{"formula": "orthorhombic YCuIn", "sg": "Pmma, #51", "xc": "r²SCAN", "permittivity at 633 nm (ε1)": -3.3, "permittivity at 633 nm (ε2)": 18}